- (1 0 0) TiVO₄ surface [P-42₁m], 4.6 Å film: DFT (PBE) work function 5.31 eV
- WCSe [Pmn2₁], 2D slab, 2 layers: DFT-LDA work function 4.56 eV